First-principles data

- TiNbS$_4$ in No. 65: MACE-MPA-0 (machine-learned potential) V/N 20.1 Å³ per atom
- CuZn$_6$O$_7$ in No. 160: DFT-PBEsol V/N 11.7 Å³ per atom